Relaxed structures from a DFT study of a Si dangling bond (backed by two O and one Si) near the interface of SiO2 on Si(111)

They can include metastable forms and reference structures, such as a clean host or a free molecule. Learned potentials proposed many of the starting structures, and made any amorphous part.

A reaction's end (H7O86Si182, net moment 1 μB), relaxed in r2SCAN:
275
Lattice="11.5491 0 0 0 13.3358 0 -0.2515 0.7446 30.4363" pbc="T T T"
Si 7.61 0.203 0.641
Si 9.542 3.629 0.551
Si 11.432 0.28 0.676
Si 1.955 3.449 0.719
Si 0.029 6.899 0.725
Si 3.753 6.931 0.725
Si 1.85 10.273 0.704
Si 5.604 10.335 0.689
Si 9.583 10.259 0.668
Si 3.778 0.387 0.762
Si 5.671 3.597 0.799
Si 7.612 6.853 0.833
Si 7.586 9.165 1.34
Si 7.645 2.464 1.38
Si 11.457 2.505 1.422
Si 1.845 12.519 1.415
Si 1.895 5.714 1.471
Si 9.606 5.809 1.473
Si 11.49 9.136 1.477
Si 3.748 9.15 1.509
Si 5.67 12.525 1.497
Si 9.537 12.471 1.47
Si 5.656 5.813 1.566
Si 3.816 2.497 1.734
Si 7.613 9.153 3.742
Si 7.642 2.468 3.772
Si 11.468 2.488 3.802
Si 1.87 5.767 3.836
Si 9.583 5.8 3.828
Si 11.475 9.137 3.828
Si 1.844 12.493 3.793
Si 9.544 12.474 3.824
Si 5.681 5.814 3.898
Si 3.77 9.145 3.854
Si 5.687 12.495 3.851
Si 3.788 2.482 4.025
Si 1.82 1.356 4.645
Si 9.551 1.364 4.599
Si 7.638 4.692 4.588
Si 11.485 4.688 4.635
Si 1.846 8.008 4.601
Si 9.531 8.038 4.583
Si 5.707 8.051 4.62
Si 3.755 11.376 4.62
Si 7.615 11.357 4.595
Si 11.474 11.367 4.6
Si 5.739 1.363 4.664
Si 3.775 4.712 4.716
Si 7.638 4.698 6.949
Si 1.829 1.35 7.004
Si 5.724 1.354 7.008
Si 9.549 1.36 6.963
Si 3.777 4.703 7.044
Si 11.482 4.692 6.984
Si 1.851 8.016 6.956
Si 5.709 8.043 6.977
Si 9.543 8.033 6.955
Si 3.764 11.366 6.981
Si 7.626 11.351 6.959
Si 11.47 11.362 6.961
Si 9.548 3.583 7.745
Si 11.471 6.922 7.749
Si 1.834 10.236 7.745
Si 7.637 0.23 7.766
Si 11.451 0.236 7.781
Si 3.774 0.25 7.774
Si 1.843 3.578 7.782
Si 5.723 3.587 7.76
Si 3.778 6.933 7.771
Si 7.625 6.919 7.76
Si 5.696 10.26 7.766
Si 9.549 10.25 7.763
Si 1.848 3.579 10.129
Si 5.732 3.585 10.105
Si 9.55 3.585 10.095
Si -0.065 6.92 10.11
Si 3.78 6.92 10.119
Si 7.629 6.921 10.126
Si 1.829 10.224 10.102
Si 5.7 10.253 10.125
Si 9.553 10.251 10.134
Si 3.775 13.58 10.139
Si 7.628 13.562 10.119
Si 11.447 13.568 10.14
Si 7.645 2.449 10.885
Si 3.799 2.493 10.873
Si 11.455 2.469 10.888
Si 1.858 5.804 10.907
Si 5.698 5.801 10.902
Si 9.562 5.81 10.883
Si -0.09 9.123 10.947
Si 3.764 9.14 10.887
Si 7.626 9.148 10.919
Si 1.833 12.441 10.876
Si 5.701 12.465 10.932
Si 9.522 12.463 10.962
Si 7.664 2.44 13.234
Si -0.086 2.472 13.232
Si 3.817 2.513 13.214
Si 9.583 5.809 13.232
Si 3.76 9.134 13.231
Si 1.823 12.422 13.221
Si 1.874 5.8 13.268
Si 5.699 5.791 13.259
Si -0.099 9.11 13.328
Si 7.633 9.151 13.287
Si 5.698 12.463 13.301
Si 9.498 12.47 13.338
Si 1.881 1.349 13.826
Si 7.662 4.674 13.933
Si 5.714 1.38 14.014
Si -0.054 4.687 14.038
Si 5.688 8.028 13.991
Si 3.754 11.34 14.032
Si 9.571 1.369 14.129
Si 3.781 4.705 14.129
Si 1.866 8.013 14.071
Si 9.505 7.99 14.128
Si 11.421 11.351 14.069
Si 7.583 11.338 14.196
Si 1.91 1.325 16.105
Si 7.693 4.625 16.247
Si 5.673 8.038 16.311
Si 5.706 1.38 16.357
Si -0.014 4.7 16.393
Si 1.864 8.022 16.427
Si 3.699 11.335 16.381
Si 11.347 11.342 16.427
Si 9.601 1.394 16.528
Si 3.805 4.7 16.535
Si 9.438 7.911 16.517
Si 7.529 11.31 16.62
Si 3.776 13.575 17.027
Si 1.842 3.437 17.123
Si 5.793 3.604 17.134
Si 1.73 10.254 17.111
Si 0.064 13.601 17.079
Si 7.412 6.74 17.173
Si -0.075 6.913 17.201
Si 7.599 13.63 17.185
Si 9.618 3.671 17.256
Si 9.467 10.127 17.308
Si 5.509 10.166 17.308
Si 3.446 6.776 17.715
H 3.727 13.623 18.507
H 2.47 6.134 18.632
O 1.606 2.958 18.698
O 6.982 6.39 18.742
O 1.573 10.287 18.743
O 0.568 13.775 18.653
O 7.42 0.545 18.811
O 6.056 3.845 18.755
O 9.71 3.928 18.892
O 4.433 7.508 18.855
O 5.215 9.974 18.944
O 9.548 9.9 18.955
Si 1.231 1.63 19.539
Si -0.033 6.842 19.548
Si 6.525 5.114 19.656
Si 4.569 8.776 19.865
O 9.984 6.378 19.994
O 8.018 11.68 20.048
O 0.928 5.67 20.132
Si 9.443 4.843 20.218
O 0.477 8.292 20.158
Si 1.559 9.52 20.157
Si 8.044 13.286 20.162
O 2.551 1.087 20.297
Si 8.926 10.384 20.367
O 9.546 13.828 20.361
O 7.851 4.759 20.508
O 3.085 9.064 20.453
O 0.146 1.948 20.691
O 5.276 5.381 20.667
H 1.252 5.861 21.027
O 8.004 9.272 21.085
O 5.523 8.576 21.177
O 1.153 10.624 21.261
Si 10.673 0.932 21.425
O 10.087 10.755 21.405
O 7.206 13.743 21.43
O 10.134 4.249 21.538
O 4.79 1.407 21.551
Si 3.192 1.474 21.717
O -0.105 12.932 21.911
Si -0.088 11.317 22.015
Si 6.724 9.219 22.076
O 2.751 2.972 22.167
Si 5.205 5.538 22.275
Si 6.054 0.897 22.404
O 10.08 1.832 22.646
O 6.648 6.151 22.648
O 1.413 6.746 22.621
O 6.332 10.697 22.609
O 3.955 6.469 22.765
Si 10.463 3.407 22.862
O 2.676 13.786 22.872
H 0.58 7.062 22.981
O 5.146 4.138 23.078
O 0.462 3.547 23.227
O 6.659 2.053 23.341
O 5.579 13.044 23.364
Si 2.015 3.41 23.549
O 7.094 8.455 23.478
O 0 10.885 23.558
Si 2.604 6.334 23.66
Si 6.048 11.613 23.905
Si 7.028 6.925 24.002
Si 6.024 3.292 24.133
O 9.717 4.042 24.135
O 2.53 4.804 24.136
Si 2.264 0.713 24.425
O 8.429 6.358 24.616
O 2.317 2.304 24.684
O 0.74 13.605 24.661
O 7.238 4.087 24.811
O 4.827 11.073 24.809
O 2.303 10.889 24.945
O 7.35 11.769 24.866
H 9.85 13.079 24.856
O 5.796 6.623 25.037
O 2.39 7.182 25.022
Si 0.719 10.605 24.966
Si 8.658 4.795 25.062
O 5.05 2.83 25.338
O 0.579 9.041 25.295
O 3.291 13.26 25.39
Si 3.546 11.673 25.593
Si 11.094 13.071 25.62
Si 1.476 7.969 26.101
O 0.016 11.568 26.059
Si 7.555 12 26.457
O 9.102 4.691 26.614
Si 5.728 6.269 26.624
O 7.541 13.57 26.828
O 10.918 0.663 26.919
Si 5.081 3.241 26.905
O 8.955 11.316 26.899
O 5.775 4.705 27.013
O 0.356 7.143 26.956
O 7.043 7.018 27.147
O 2.48 8.626 27.191
O 3.764 11.439 27.182
O 4.361 6.815 27.256
O 6.376 11.287 27.272
O 3.614 3.295 27.552
O 5.906 2.127 27.721
O 8.468 2.454 27.806
O 10.93 3.17 27.804
O 10.64 9.381 27.793
O 1.548 1.756 27.914
Si 9.42 3.741 27.889
Si 7.305 1.37 27.954
Si -0.053 1.667 28.03
Si 3.772 8.099 28.017
O 4.917 9.232 28.026
Si 5.029 10.842 28.003
O 9.475 7.058 28.083
Si 10.914 7.792 28.071
Si 9.316 10.279 28.084
O 8.072 9.242 28.228
Si 7.973 7.63 28.281
Si 2.681 2.62 28.674
O 9.224 4.467 29.327
O 7.324 0.734 29.437
O 11.057 1.075 29.468
O 0.022 7.611 29.527
O 3.382 7.691 29.518
O 9.469 11.107 29.458
O 5.069 11.363 29.521
O 3.515 1.568 29.595
O 1.986 3.805 29.56
H 1.616 10.966 29.647
O 7.277 7.225 29.664
H 5.255 4.359 29.753

A reaction's end (H7O86Si182, net moment 1 μB), relaxed in HSE06:
275
Lattice="11.5491 0 0 0 13.3358 0 -0.2515 0.7446 30.4363" pbc="T T T"
Si 9.53 3.606 0.571
Si 7.596 0.198 0.66
Si 11.431 0.273 0.704
Si 1.946 3.446 0.749
Si 0.011 6.89 0.732
Si 3.735 6.923 0.728
Si 9.573 10.249 0.68
Si 1.836 10.273 0.734
Si 5.59 10.319 0.7
Si 3.767 0.385 0.793
Si 5.662 3.591 0.835
Si 7.6 6.845 0.856
Si 7.633 2.455 1.413
Si 11.449 2.498 1.449
Si 7.576 9.159 1.361
Si 1.88 5.712 1.486
Si 9.594 5.793 1.486
Si 3.734 9.142 1.524
Si 11.478 9.127 1.494
Si 1.838 12.515 1.451
Si 5.658 12.513 1.507
Si 9.528 12.465 1.478
Si 5.641 5.811 1.583
Si 3.806 2.494 1.765
Si 7.634 2.468 3.798
Si 11.461 2.49 3.826
Si 9.574 5.797 3.843
Si 11.464 9.136 3.845
Si 7.605 9.154 3.761
Si 1.837 12.495 3.822
Si 9.536 12.476 3.833
Si 1.861 5.772 3.851
Si 5.67 5.819 3.915
Si 3.761 9.145 3.869
Si 5.679 12.493 3.862
Si 3.779 2.483 4.053
Si 9.545 1.364 4.616
Si 7.628 4.695 4.602
Si 1.838 8.011 4.615
Si 9.523 8.036 4.598
Si 5.7 8.055 4.635
Si 3.75 11.377 4.636
Si 7.609 11.36 4.605
Si 11.464 11.368 4.612
Si 1.812 1.359 4.668
Si 5.731 1.361 4.678
Si 3.765 4.717 4.73
Si 11.478 4.692 4.65
Si 1.824 1.357 7.023
Si 5.72 1.359 7.021
Si 9.547 1.367 6.976
Si 7.633 4.706 6.963
Si 11.48 4.7 6.999
Si 1.848 8.025 6.969
Si 9.538 8.038 6.97
Si 5.706 8.052 6.991
Si 3.763 11.375 6.996
Si 7.623 11.36 6.967
Si 11.465 11.37 6.97
Si 3.773 4.712 7.056
Si 1.831 10.247 7.748
Si 7.638 0.238 7.771
Si 11.448 0.242 7.79
Si 3.772 0.261 7.788
Si 1.843 3.586 7.792
Si 5.72 3.592 7.763
Si 9.547 3.591 7.753
Si 3.777 6.941 7.776
Si 7.62 6.925 7.771
Si 11.471 6.93 7.757
Si 5.697 10.271 7.771
Si 9.546 10.258 7.764
Si 1.855 3.59 10.137
Si 5.737 3.592 10.106
Si 9.557 3.598 10.101
Si -0.055 6.933 10.116
Si 3.788 6.93 10.119
Si 7.628 6.93 10.137
Si 1.833 10.241 10.101
Si 5.71 10.271 10.127
Si 9.556 10.264 10.13
Si 7.637 13.576 10.12
Si 11.451 13.577 10.146
Si 3.78 0.263 10.153
Si -0.083 2.478 10.884
Si 3.807 2.51 10.884
Si 7.654 2.462 10.879
Si 1.871 5.814 10.903
Si 5.699 5.801 10.903
Si 9.572 5.824 10.874
Si -0.084 9.139 10.932
Si 3.773 9.154 10.864
Si 7.636 9.159 10.912
Si 1.841 12.456 10.876
Si 5.714 12.485 10.924
Si 9.53 12.472 10.958
Si -0.07 2.479 13.226
Si 3.828 2.536 13.229
Si 7.675 2.457 13.226
Si 9.596 5.827 13.219
Si 3.775 9.157 13.199
Si 1.834 12.441 13.22
Si 1.895 5.815 13.263
Si 5.701 5.789 13.261
Si -0.093 9.136 13.307
Si 7.644 9.166 13.275
Si 5.719 12.49 13.286
Si 9.507 12.484 13.332
Si 1.9 1.364 13.829
Si 7.681 4.69 13.916
Si 5.699 8.035 13.926
Si 5.732 1.403 14.011
Si -0.035 4.699 13.998
Si 1.879 8.04 14.014
Si 3.782 11.36 13.989
Si 9.585 1.384 14.106
Si 9.525 8.007 14.104
Si -0.112 11.37 14.056
Si 3.787 4.721 14.168
Si 7.595 11.35 14.178
Si 1.95 1.333 16.113
Si 7.723 4.661 16.23
Si 5.709 8.042 16.243
Si 0.016 4.684 16.346
Si 3.765 11.357 16.328
Si 5.738 1.417 16.353
Si 1.924 8.072 16.365
Si 11.379 11.369 16.414
Si 9.622 1.407 16.498
Si 9.486 7.956 16.498
Si 3.802 4.72 16.612
Si 7.551 11.331 16.599
Si 3.826 13.585 17.02
Si 1.848 3.433 17.141
Si 7.465 6.793 17.127
Si 0.002 6.928 17.071
Si 1.795 10.313 17.056
Si 0.084 13.627 17.057
Si 5.841 3.643 17.15
Si 9.645 3.681 17.218
Si 5.554 10.146 17.249
Si 7.624 13.644 17.165
Si 3.865 7.039 17.27
Si 9.495 10.167 17.295
H 3.771 13.596 18.5
O 0.544 0.463 18.648
O 1.549 2.995 18.729
O 6.905 6.503 18.686
O 1.734 10.384 18.701
O 7.434 0.53 18.794
O 6.211 3.886 18.76
O 9.796 3.943 18.864
O 4.017 7.389 18.944
O 5.199 9.794 18.857
O 9.536 9.924 18.947
Si 0.14 7.013 19.38
Si 1.21 1.634 19.54
Si 6.618 5.197 19.622
H 2.421 6.413 19.689
Si 4.507 8.706 19.846
O 1.551 6.088 20.014
O 10.437 6.261 20.08
O 0.546 8.431 20.062
Si 1.628 9.674 20.121
O 8.024 11.694 20.093
Si 9.597 4.838 20.194
Si 8.032 13.3 20.16
O 2.551 1.101 20.271
O 9.52 0.534 20.373
O 8.012 5.004 20.425
Si 8.909 10.377 20.362
O 3.106 9.164 20.534
O 0.154 1.917 20.73
O 5.369 5.371 20.662
H 1.559 6.191 21.037
O 7.969 9.255 21.044
O 5.51 8.481 21.122
O 1.142 10.745 21.205
Si 10.643 0.932 21.447
O 10.079 10.685 21.412
O 7.177 13.773 21.41
O 10.178 4.19 21.533
O 4.762 1.384 21.576
Si 3.166 1.448 21.711
Si 6.694 9.155 22.037
Si -0.126 11.31 22.018
O 11.348 12.916 21.959
O 2.723 2.942 22.174
Si 5.251 5.473 22.27
Si 6.025 0.851 22.413
O 1.452 6.544 22.503
O 6.279 10.61 22.602
O 10.07 1.827 22.679
O 6.676 6.076 22.685
O 3.967 6.386 22.739
H 0.572 6.765 22.814
O 2.628 13.754 22.845
Si 10.469 3.389 22.892
O 5.169 4.068 23.048
O 0.461 3.538 23.274
O 5.558 12.955 23.312
O 6.616 1.966 23.405
O 7.09 8.393 23.432
O 0.014 10.823 23.534
Si 2.013 3.354 23.574
Si 2.625 6.242 23.641
Si 6.02 11.54 23.895
Si 7.027 6.891 24.021
O 9.715 4.068 24.127
Si 6.016 3.246 24.153
O 2.56 4.737 24.164
Si 2.246 0.651 24.409
O 2.309 2.237 24.687
O 8.417 6.336 24.659
O 0.728 13.547 24.662
O 7.243 4.043 24.797
O 4.798 11.01 24.799
O 2.291 7.142 24.93
O 7.313 11.725 24.862
H 9.833 13.088 24.898
O 5.788 6.61 25.047
Si 0.695 10.562 24.961
O 2.278 10.836 24.961
Si 8.647 4.769 25.085
O 0.538 9.001 25.285
O 3.288 13.2 25.349
O 5.02 2.852 25.357
Si 3.529 11.618 25.592
Si 11.089 13.04 25.642
O -0.02 11.521 26.04
Si 1.426 7.917 26.075
Si 7.518 11.956 26.459
O 9.091 4.641 26.626
Si 5.719 6.257 26.638
O 7.496 13.521 26.844
Si 5.079 3.242 26.929
O 0.315 7.109 26.948
O 8.92 11.283 26.905
O 5.791 4.696 27.02
O 10.971 13.951 26.953
O 2.457 8.547 27.144
O 7.015 7.024 27.165
O 3.743 11.415 27.18
O 4.336 6.775 27.25
O 6.339 11.233 27.256
O 3.625 3.31 27.596
O 5.908 2.114 27.711
O 8.472 2.397 27.783
O 10.923 3.132 27.797
O 10.611 9.352 27.787
O 1.564 1.772 27.927
Si 9.412 3.688 27.902
Si 7.292 1.337 27.961
Si 3.737 8.057 28.011
O 4.866 9.2 28.003
Si 5.001 10.805 28.008
Si -0.031 1.647 28.054
O 9.446 7.036 28.085
Si 10.884 7.768 28.076
Si 9.296 10.256 28.096
O 8.054 9.224 28.246
Si 7.953 7.617 28.303
Si 2.684 2.63 28.711
O 9.21 4.401 29.341
O 7.306 0.739 29.453
O 11.088 1.071 29.494
O -0.011 7.596 29.53
O 3.354 7.674 29.515
O 9.46 11.08 29.466
O 5.063 11.313 29.522
O 3.504 1.572 29.628
O 1.981 3.81 29.588
O 7.267 7.216 29.686
H 1.599 10.982 29.678
H 5.253 4.348 29.791

A reaction's end (H7O86Si182, net moment 1 μB), relaxed in HSE06:
275
Lattice="11.5491 0 0 0 13.3358 0 -0.2515 0.7446 30.4363" pbc="T T T"
Si 9.549 3.622 0.556
Si 7.61 0.211 0.66
Si 11.441 0.28 0.695
Si 1.96 3.452 0.743
Si 0.029 6.901 0.736
Si 3.757 6.931 0.735
Si 1.85 10.277 0.73
Si 5.601 10.335 0.698
Si 9.584 10.257 0.684
Si 3.78 0.392 0.788
Si 5.677 3.598 0.829
Si 7.618 6.856 0.852
Si 7.652 2.468 1.403
Si 11.461 2.505 1.44
Si 7.585 9.168 1.358
Si 1.849 12.521 1.441
Si 1.897 5.718 1.481
Si 9.61 5.803 1.483
Si 11.491 9.137 1.496
Si 3.749 9.15 1.523
Si 5.673 12.525 1.509
Si 9.54 12.472 1.477
Si 5.661 5.816 1.582
Si 3.821 2.5 1.758
Si 7.647 2.47 3.789
Si 11.47 2.489 3.816
Si 1.872 5.77 3.844
Si 9.586 5.798 3.837
Si 11.476 9.138 3.842
Si 7.614 9.155 3.756
Si 1.846 12.495 3.813
Si 9.546 12.476 3.831
Si 5.683 5.818 3.911
Si 3.772 9.146 3.866
Si 5.689 12.495 3.861
Si 3.79 2.483 4.045
Si 9.554 1.364 4.61
Si 7.64 4.694 4.597
Si 11.488 4.69 4.643
Si 1.848 8.009 4.61
Si 9.533 8.037 4.591
Si 5.71 8.053 4.631
Si 3.759 11.377 4.631
Si 7.618 11.359 4.603
Si 11.475 11.369 4.609
Si 1.822 1.359 4.658
Si 5.743 1.363 4.672
Si 3.776 4.716 4.725
Si 1.83 1.352 7.013
Si 5.727 1.355 7.014
Si 9.551 1.361 6.97
Si 3.779 4.706 7.05
Si 7.639 4.7 6.955
Si 11.484 4.694 6.99
Si 1.852 8.017 6.962
Si 5.711 8.045 6.985
Si 9.543 8.034 6.96
Si 3.767 11.367 6.988
Si 7.628 11.354 6.964
Si 11.471 11.364 6.966
Si 9.55 3.585 7.747
Si 1.835 10.238 7.747
Si 7.64 0.232 7.769
Si 11.453 0.238 7.785
Si 3.776 0.252 7.776
Si 1.845 3.58 7.785
Si 5.725 3.588 7.76
Si 3.78 6.935 7.774
Si 7.627 6.92 7.763
Si 11.472 6.924 7.752
Si 5.699 10.263 7.769
Si 9.55 10.251 7.764
Si 3.775 0.247 10.138
Si 1.849 3.581 10.129
Si 5.734 3.586 10.102
Si 9.551 3.589 10.094
Si -0.064 6.922 10.109
Si 3.781 6.922 10.117
Si 7.629 6.923 10.126
Si 1.829 10.226 10.1
Si 5.702 10.256 10.125
Si 9.554 10.253 10.131
Si 7.629 13.564 10.117
Si 11.448 13.57 10.14
Si 3.801 2.495 10.87
Si 7.646 2.451 10.88
Si 11.456 2.472 10.882
Si 1.859 5.806 10.902
Si 5.699 5.801 10.898
Si 9.563 5.812 10.881
Si -0.09 9.125 10.943
Si 3.765 9.142 10.88
Si 7.629 9.149 10.914
Si 1.834 12.443 10.872
Si 5.703 12.469 10.927
Si 9.524 12.464 10.957
Si 7.663 2.442 13.226
Si -0.086 2.474 13.223
Si 3.818 2.516 13.209
Si 9.583 5.812 13.228
Si 3.761 9.136 13.22
Si 1.822 12.424 13.213
Si 1.874 5.8 13.259
Si 5.698 5.791 13.252
Si -0.101 9.111 13.321
Si 7.635 9.151 13.277
Si 5.698 12.468 13.291
Si 9.497 12.472 13.328
Si 1.882 1.351 13.812
Si 7.661 4.676 13.923
Si 5.715 1.383 14.008
Si -0.053 4.689 14.027
Si 5.689 8.029 13.974
Si 3.756 11.341 14.017
Si 9.572 1.372 14.115
Si 3.78 4.707 14.121
Si 1.866 8.014 14.055
Si 9.505 7.992 14.125
Si 11.42 11.353 14.057
Si 7.581 11.339 14.177
Si 1.911 1.327 16.089
Si 7.689 4.627 16.235
Si 5.707 1.383 16.35
Si 5.672 8.039 16.293
Si -0.012 4.701 16.378
Si 1.862 8.026 16.405
Si 3.699 11.337 16.361
Si 11.342 11.345 16.413
Si 9.6 1.397 16.509
Si 3.802 4.703 16.524
Si 9.438 7.913 16.513
Si 7.522 11.31 16.592
Si 3.776 13.576 17.008
Si 1.842 3.434 17.111
Si 5.791 3.61 17.126
Si 1.729 10.258 17.086
Si 0.065 13.605 17.057
Si 9.617 3.675 17.235
Si 7.41 6.741 17.159
Si -0.07 6.913 17.188
Si 7.602 13.625 17.165
Si 9.457 10.134 17.294
Si 5.506 10.166 17.287
Si 3.428 6.777 17.701
H 3.719 13.618 18.487
H 2.446 6.135 18.61
O 0.569 13.776 18.628
O 1.601 2.951 18.681
O 6.048 3.857 18.744
O 6.969 6.394 18.723
O 1.587 10.287 18.716
O 7.43 0.519 18.789
O 4.414 7.518 18.831
O 9.708 3.935 18.868
O 9.519 9.932 18.941
O 5.22 9.971 18.919
Si 1.232 1.622 19.521
Si -0.015 6.847 19.536
Si 6.524 5.121 19.645
Si 4.569 8.782 19.844
O 10.008 6.371 19.98
O 0.958 5.701 20.143
O 0.488 8.305 20.129
Si 1.567 9.532 20.131
O 8.009 11.689 20.095
Si 9.449 4.845 20.196
Si 8.041 13.294 20.157
O 2.556 1.085 20.276
O 9.543 13.829 20.346
O 3.091 9.083 20.436
Si 8.917 10.387 20.368
O 7.858 4.775 20.481
O 0.153 1.922 20.68
O 5.287 5.378 20.673
H 1.265 5.913 21.038
O 8 9.267 21.075
O 5.523 8.579 21.155
O 1.153 10.639 21.226
Si 10.668 0.921 21.412
O 10.094 10.722 21.398
O 7.202 13.8 21.404
O 10.128 4.234 21.513
O 4.777 1.4 21.556
Si 3.181 1.466 21.705
O -0.135 12.914 21.91
Si -0.089 11.302 22.001
Si 6.725 9.201 22.067
O 2.736 2.96 22.152
Si 5.21 5.519 22.281
Si 6.046 0.894 22.399
O 10.076 1.826 22.626
O 1.429 6.77 22.626
O 6.336 10.664 22.63
O 6.652 6.121 22.662
Si 10.453 3.4 22.84
O 3.965 6.45 22.783
O 2.658 13.779 22.855
H 0.617 7.129 22.984
O 5.147 4.119 23.079
O 0.447 3.538 23.209
O 5.593 13.012 23.327
O 6.631 2.028 23.372
Si 1.997 3.398 23.529
O 7.108 8.424 23.457
O 0.027 10.854 23.536
Si 2.606 6.325 23.664
Si 6.052 11.597 23.909
Si 7.037 6.907 24.005
Si 6.015 3.283 24.148
O 9.706 4.033 24.111
O 2.507 4.792 24.114
Si 2.256 0.703 24.408
O 8.434 6.338 24.624
O 2.3 2.293 24.663
O 0.741 13.582 24.661
O 7.239 4.07 24.815
O 4.825 11.076 24.812
O 7.342 11.77 24.881
H 9.848 13.095 24.886
O 2.384 7.151 25.037
Si 0.725 10.587 24.953
O 2.306 10.883 24.957
Si 8.661 4.774 25.06
O 5.813 6.63 25.05
O 0.594 9.023 25.285
O 5.038 2.851 25.358
O 3.292 13.258 25.367
Si 3.546 11.676 25.593
Si 11.104 13.056 25.63
O 0.004 11.541 26.037
Si 1.472 7.95 26.107
Si 7.542 11.994 26.473
O 9.118 4.661 26.607
Si 5.736 6.277 26.634
Si 5.085 3.256 26.923
O 8.942 11.315 26.92
O 7.523 13.559 26.855
O 10.969 13.962 26.947
O 5.779 4.716 27.025
O 0.344 7.143 26.965
O 7.044 7.022 27.169
O 2.469 8.602 27.202
O 3.763 11.459 27.183
O 4.368 6.821 27.261
O 6.365 11.276 27.28
O 3.629 3.311 27.589
O 5.916 2.141 27.727
O 8.479 2.436 27.803
O 10.938 3.145 27.799
O 10.631 9.379 27.798
O 1.569 1.768 27.935
Si 9.432 3.718 27.888
Si 7.304 1.371 27.967
Si -0.028 1.654 28.046
Si 3.766 8.095 28.026
O 4.891 9.242 28.027
Si 5.016 10.847 28.011
O 9.472 7.057 28.095
Si 10.907 7.795 28.082
Si 9.311 10.276 28.098
O 8.071 9.24 28.241
Si 7.976 7.631 28.298
Si 2.692 2.632 28.703
O 9.239 4.435 29.332
O 7.319 0.759 29.457
O 11.087 1.077 29.489
O 0.008 7.621 29.54
O 3.395 7.688 29.53
O 9.47 11.091 29.477
O 5.067 11.355 29.531
O 3.516 1.577 29.626
O 1.994 3.812 29.587
O 7.289 7.234 29.685
H 1.613 10.979 29.675
H 5.267 4.357 29.786
